DFT results

DFT-HSE06 gives Zn substituting for Co (Zn_{Co}) in ScCoSn4 intermetallic in #69 (1 in 4) (remark: doubtful) a substitution energy of 0.57 eV.
DFT-PBEsol predicts that Nb substituting for La in rhombohedral LaAlO3 in R-3c (1 in 8) (remark: doubtful: the result may have an error that comes from the set-up or the analysis) has a mean distance from the doped site to its 12 nearest neighbours of 2.630 Å.
DFT-r2SCAN predicts that Sn substituting for Nb (Sn_{Nb}) in lanthanum niobium oxide (La3NbO7) in #20 (1 in 4) has a substitution energy of 6.23 eV.
r²SCAN+D3(BJ) predicts that a two-dimensional (2D) nanosheet of VPt2S4Te2 in #12 (2 layers) has a computed band gap of 0.00 eV.
DFT-PBEsol gives a neutral Ga vacancy (4-fold site) in MgZnGa4O8 in C2/m (28-atom cell) a net spin moment of the cell of 3 μB and a largest spin moment on one atom of 0.578 μB.
DFT-r2SCAN gives Zn substituting for Cu (Zn_{Cu}) in silver copper iodide (AgCu2I4) in #111 (1 in 8) a substitution energy of -1.38 eV.
r²SCAN+D3(BJ) gives a neutral vacant Pd site (Va_{Pd}) (site 6 of 7) in palladium zinc arsenide (Pd14ZnAs) in #38 (32-atom cell) a density of states within about 0.4 eV of the Fermi level of 1.035 states/eV per atom.
DFT-r2SCAN predicts that Y substituting for Sc in Sc2PtPd in P4/mmm (1 in 16) has a lattice constant a of 4.649 Å, a lattice constant c of 3.329 Å, a mean distance from the doped site to its 8 nearest neighbours of 2.946 Å and a change in volume per atom of 1.266 %.
DFT-r2SCAN predicts that Ge substituting for Sb (Ge_{Sb}) in La2CuSbS5 in #46 (1 in 4) has a lattice constant a of 13.28 Å, a lattice constant b of 7.582 Å, a lattice constant c of 7.699 Å, a mean distance from the doped site to its 4 nearest neighbours of 2.568 Å and a change in volume per atom of -0.576 %.
DFT-r2SCAN gives the (010) surface plane of Ir2Pt intermetallic in #63 (11.6 Å film) a density of states within about 0.2 eV of the Fermi level of 1.031 states/eV per atom.
r²SCAN+SOC gives the (11-20) surface plane of Ta2W3 intermetallic in #166 (9.0 Å film) (remark: doubtful: it includes the strain energy of another functional's geometry) a surface energy of 3.22 J/m².
DFT-HSE06 predicts that ordered Cs0.75Rb0.25CO in #38 has a mean distance from Rb to its 9 nearest neighbours of 3.175 Å.
DFT-HSE06 predicts that Er substituting for Al (Er_{Al}) (site 2 of 4) in Al6N5As in #146 (1 in 12) (remark: doubtful) has a computed widest gap near the Fermi level of 2.752 eV.
HISS gives ordered Zr0.25Ti0.75Si0.875Ge0.125 in #8 a density of states within about 0.4 eV of the Fermi level of 0.249 states/eV per atom.
WC gives the (11-20) surface plane of barium palladium germanide (Ba2PdGe) in #160 (4.5 Å film) a work function of 1.91 eV.
DFT-PBEsol gives the (100) surface of Fr2AgAuCl6 in I4/mmm (14.5 Å film) an ionization energy of 6.14 eV.
HLE17 gives manganese iridium chloride (MnIrCl6) in #5 a largest spin moment on one atom of 4.369 μB.
DFT-HSE06 predicts that SnPb5SeTe2S3 in #6 has a computed band gap of 0.73 eV.
DFT-r2SCAN predicts that the (100) surface plane of YPtZnAl2 intermetallic in #107 (10.2 Å film) has a surface energy of 1.51 J/m².
DFT-HSE06 gives a (110)-oriented film of MgScGa intermetallic (about 9 Å thick) an electron affinity of 3.75 eV.
DFT-r2SCAN gives the (11-20) surface plane of ordered In0.5Al0.5P0.5Sb0.5 in #160 (6.3 Å film) a surface energy of 0.46 J/m².
rev-vdW-DF2 gives Sn4Ge4Se7S in P1 an energy of mixing from SnGeS2 and SnGeSe2 in the P21/c structure of 2.062 meV/atom.
mBEEF gives Hf3Zr3CoIn2 in P-62m a volume of 20.6 Å³ per atom.
DFT-HSE06 gives Se substituting for Br (Se_{Br}) (next to 5 Cs and 1 Rb) in ordered Cs0.75Rb0.25Br in #65 (1 in 16) (remark: doubtful: two programs disagree under PBEsol) a largest spin moment on one atom of 0.861 μB.
PET-OMat-S (machine-learned potential) gives Co substituting for Fe (site 1 of 4) in Sc3Fe8Ga in Cm (1 in 24) a substitution energy of -0.15 eV.
MS-PBEl gives Ta2W3Al6 in Amm2 a density of states within about 0.4 eV of the Fermi level of 0.468 states/eV per atom.
DFT-r2SCAN gives Ti6RuCu5 intermetallic in #35 a lattice constant a of 4.371 Å, a lattice constant b of 13.15 Å, a lattice constant c of 5.952 Å, a density of 6.856 g/cm³, a mean distance to the nearest neighbour of 2.549 Å and a shortest distance between two atoms of 2.530 Å.
SevenNet-l3i5 (machine-learned potential) gives a neutral vacant Se site (Va_{Se}) in a sheet of PtPd2Te3Se3 (36-atom cell, from the pure elements) a formation energy of 0.62 eV.
HSEsol+SOC gives Rb2TeCl2Br4 in #87 a computed band gap of 2.54 eV.
DFT-r2SCAN gives titanium gallium fluoride (TiGa2F8) in #12 a lattice constant a of 8.353 Å, a lattice constant b of 6.839 Å and a lattice constant c of 5.114 Å.
DFT-PBEsol gives a neutral vacant Y site (Va_{Y}) (next to 2 As, 1 Bi and 3 Sb) in Y6As2Sb3Bi in #2 (36-atom cell, from the pure elements) a formation energy of 5.00 eV.
DFT-r2SCAN predicts that the (11-20) surface plane of SrPtPoO6 in #149 (8.1 Å film) (remark: doubtful: the cell isn't fully relaxed) has an ionization energy of 5.96 eV.